- amorphous InGaZnO4 quenched at 3 K/ps, O atom (neighbours In at 2.16 Å (which has 6 O), In at 2.18 Å (6 O), In at 2.19 Å (6 O); 3.76 Å from the defect) at an O vacancy (charge 0; the missing O was bonded to 2 Ga and 1 Zn; nearest metals Zn at 1.4 Å, Ga at 1.6 Å, Ga at 2.6 Å, Ga at 3.2 Å and Zn at 3.5 Å), convolved with a 1 eV broadening function, energies calibrated on the observed peak of ZnO: LAK with a full core hole on r²SCAN geometries (remark: not checked against measurements; a learned potential made the glass) peak cross-section of the O K-edge absorption (1st of 2 peaks) 1.08 Mb, peak cross-section of the O K-edge absorption (2nd of 2 peaks) 0.76 Mb
- amorphous In-Ga-Zn oxide (In:Ga:Zn = 1:1:4), O atom (neighbours Zn at 1.92 Å (which has 4 O), Zn at 1.97 Å (4 O), Zn at 1.98 Å (4 O), Zn at 1.99 Å (4 O)), defect-free, quenched sample 2, 1 eV broadening, energy scale calibrated to ZnO's measured peak: r²SCAN with half a core hole (remark: not checked against measurements; a learned potential made the glass) peak cross-section of the O K-edge absorption (1st of 3 peaks) 1.23 Mb, peak cross-section of the O K-edge absorption (2nd of 3 peaks) 0.94 Mb, peak cross-section of the O K-edge absorption (3rd of 3 peaks) 0.64 Mb
- amorphous indium-gallium oxide (1:1 In:Ga), O atom (neighbours In at 2.12 Å (which has 5 O), In at 2.19 Å (6 O), In at 2.22 Å (6 O), Ga at 2.22 Å (5 O)), quenched structure 2, no defects, broadening of 1 eV, energy axis shifted so the ZnO peak matches experiment: r²SCAN with half a core hole (remark: not checked against measurements; a learned potential made the glass) peak cross-section of the O K-edge absorption (1st of 2 peaks) 1.05 Mb, peak cross-section of the O K-edge absorption (2nd of 2 peaks) 1.05 Mb
- amorphous InGaZnO_x (In/Ga/Zn molar ratio 1/3/2), O atom (neighbours Ga at 1.84 Å (which has 4 O), In at 2.09 Å (5 O), In at 2.16 Å (6 O)), quenched structure 3, no defects, broadening of 1 eV, energy axis shifted so the ZnO peak matches experiment: r²SCAN with a full core hole (remark: not checked against measurements; a learned potential made the glass) peak cross-section of the O K-edge absorption (1st of 6 peaks) 0.81 Mb, peak cross-section of the O K-edge absorption (2nd of 6 peaks) 0.78 Mb, peak cross-section of the O K-edge absorption (3rd of 6 peaks) 0.81 Mb, peak cross-section of the O K-edge absorption (4th of 6 peaks) 0.83 Mb, peak cross-section of the O K-edge absorption (5th of 6 peaks) 0.49 Mb, peak cross-section of the O K-edge absorption (6th of 6 peaks) 0.38 Mb
- amorphous In-Ga-Zn oxide (In:Ga:Zn = 2:1:2), O atom (neighbours Zn at 1.95 Å (which has 4 O), Zn at 1.96 Å (4 O), In at 2.16 Å (6 O), In at 2.51 Å (5 O)), defect-free, quenched sample 3, 1 eV broadening, energy scale calibrated to ZnO's measured peak: LAK with a full core hole on r²SCAN geometries (remark: not checked against measurements; a learned potential made the glass) peak cross-section of the O K-edge absorption (1st of 4 peaks) 0.89 Mb, peak cross-section of the O K-edge absorption (2nd of 4 peaks) 0.74 Mb, peak cross-section of the O K-edge absorption (3rd of 4 peaks) 0.59 Mb, peak cross-section of the O K-edge absorption (4th of 4 peaks) 0.43 Mb
- amorphous InGaZnO_x (In/Ga/Zn molar ratio 1/2/1), O atom (neighbours Ga at 1.83 Å (which has 4 O), In at 2.06 Å (5 O), Zn at 2.19 Å (5 O)), quenched structure 2, no defects, broadening of 1 eV, energy axis shifted so the ZnO peak matches experiment: r²SCAN with half a core hole (remark: not checked against measurements; a learned potential made the glass) peak cross-section of the O K-edge absorption (1st of 4 peaks) 0.95 Mb, peak cross-section of the O K-edge absorption (2nd of 4 peaks) 0.98 Mb, peak cross-section of the O K-edge absorption (3rd of 4 peaks) 0.84 Mb, peak cross-section of the O K-edge absorption (4th of 4 peaks) 0.56 Mb
- amorphous form of In2O3, O atom (neighbours In at 2.23 Å (which has 6 O), In at 2.24 Å (6 O), In at 2.25 Å (6 O)), quenched structure 4, no defects, broadening of 1 eV, energy axis shifted so the ZnO peak matches experiment: LAK with a full core hole on r²SCAN geometries (remark: not checked against measurements; a learned potential made the glass) peak cross-section of the O K-edge absorption (1st of 4 peaks) 1.16 Mb, peak cross-section of the O K-edge absorption (2nd of 4 peaks) 0.73 Mb, peak cross-section of the O K-edge absorption (3rd of 4 peaks) 0.74 Mb, peak cross-section of the O K-edge absorption (4th of 4 peaks) 0.36 Mb
- amorphous InGaZnO_x (In/Ga/Zn molar ratio 4/1/1), O atom (neighbours Ga at 1.85 Å (which has 5 O), In at 2.03 Å (4 O), In at 2.14 Å (6 O)), quenched structure 2, no defects, broadening of 1 eV, energy axis shifted so the ZnO peak matches experiment: LAK with a full core hole on r²SCAN geometries (remark: not checked against measurements; a learned potential made the glass) peak cross-section of the O K-edge absorption (1st of 3 peaks) 1.06 Mb, peak cross-section of the O K-edge absorption (2nd of 3 peaks) 0.74 Mb, peak cross-section of the O K-edge absorption (3rd of 3 peaks) 0.60 Mb
- amorphous In-Ga-Zn oxide (In:Ga:Zn = 5:1:3), O atom (neighbours Zn at 1.98 Å (which has 5 O), Zn at 2.06 Å (4 O), In at 2.13 Å (5 O), In at 2.17 Å (6 O)), defect-free, quenched sample 1, 1 eV broadening, energy scale calibrated to ZnO's measured peak: LAK with a full core hole on r²SCAN geometries (remark: not checked against measurements; a learned potential made the glass) peak cross-section of the O K-edge absorption (1st of 3 peaks) 1.17 Mb, peak cross-section of the O K-edge absorption (2nd of 3 peaks) 0.94 Mb, peak cross-section of the O K-edge absorption (3rd of 3 peaks) 0.55 Mb
- amorphous InGaZnO_x (In/Ga/Zn molar ratio 1/3/6), O atom (neighbours Ga at 1.85 Å (which has 3 O), Zn at 1.99 Å (4 O), In at 2.17 Å (5 O); 2.41 Å from the defect) at an O vacancy (charge 0; the missing O was bonded to 1 In, 2 Ga and 1 Zn; nearest metals Ga at 1.7 Å, Ga at 1.7 Å, Zn at 1.8 Å, In at 2.7 Å and Ga at 3.2 Å), convolved with a 1 eV broadening function, energies calibrated on the observed peak of ZnO: r²SCAN with a full core hole (remark: not checked against measurements; a learned potential made the glass) peak cross-section of the O K-edge absorption (1st of 3 peaks) 0.81 Mb, peak cross-section of the O K-edge absorption (2nd of 3 peaks) 0.99 Mb, peak cross-section of the O K-edge absorption (3rd of 3 peaks) 0.52 Mb
- amorphous indium-zinc oxide (1:1 In:Zn), O atom (neighbours In at 2.05 Å (which has 5 O), In at 2.05 Å (5 O), In at 2.08 Å (6 O)), quenched structure 2, no defects, broadening of 1 eV, energy axis shifted so the ZnO peak matches experiment: r²SCAN with a full core hole (remark: not checked against measurements; a learned potential made the glass) peak cross-section of the O K-edge absorption (1st of 3 peaks) 0.84 Mb, peak cross-section of the O K-edge absorption (2nd of 3 peaks) 0.83 Mb, peak cross-section of the O K-edge absorption (3rd of 3 peaks) 0.40 Mb
- amorphous InGaZnO_x (In/Ga/Zn molar ratio 4/2/3), O atom (neighbours Ga at 1.85 Å (which has 4 O), Zn at 1.91 Å (4 O), In at 2.14 Å (5 O)), quenched structure 3, no defects, broadening of 1 eV, energy axis shifted so the ZnO peak matches experiment: r²SCAN with a full core hole (remark: not checked against measurements; a learned potential made the glass) peak cross-section of the O K-edge absorption (1st of 3 peaks) 0.97 Mb, peak cross-section of the O K-edge absorption (2nd of 3 peaks) 0.79 Mb, peak cross-section of the O K-edge absorption (3rd of 3 peaks) 0.61 Mb